Simulation summary

HfSTe (No. 156) by PBE+D3(BJ) -> a-axis lattice constant 3.737 angstrom, c-axis length 6.230 angstrom, ρ 7.452 g cm⁻³, ⟨dNN⟩ 2.651 angstrom, mean interlayer spacing ⟨d⟩ 6.230 angstrom
SnSi2CGe2 (P3m1), (11-20) surface, 7.6 Å film by DFT (PBEsol) -> E_surf 1.15 J m⁻²
Ta2NbC3 (No. 71), neutral vacancy on the Nb sublattice, 30 atoms/cell by DFT (PBE) -> mean outward relaxation of the nearest neighbours around the defect 0.036 angstrom, maximum host-atom displacement 0.102 angstrom
Ge5STe4 (No. 8), (010) surface, film 8.3 angstroms in thickness by DFT-LDA -> theoretical band gap 0.77 eV
ScAlN2 (No. 8) by DFT (PBEsol) -> ρ 4.201 g cm⁻³, ⟨dNN⟩ 2.060 angstrom, a-axis lattice constant 13.17 angstrom, unit-cell edge length b 3.044 angstrom, c-axis length 6.078 angstrom, cell angle beta (conventional cell) 103.3 degrees
TiMoSe4 (P-6m2), I substituting for Se (next to 3 Mo), 1 in 16 by PBE+D3(BJ) -> substitution energy 0.59 eV
HgZn5SeTe5 (No. 156), Ga atom occupying a Zn lattice site (site 2 of 5), substituted fraction x = 1/15 by DFT (PBE) (remark: doubtful: it includes the strain energy of another functional's geometry) -> substitution energy 0.65 eV
AlCu2InO4 (P-3m1), neutral In vacancy, 32-atom cell by DFT (PBE) -> total magnetic moment per cell 3 μB, maximum spin magnetic moment on a single atom 0.211 μB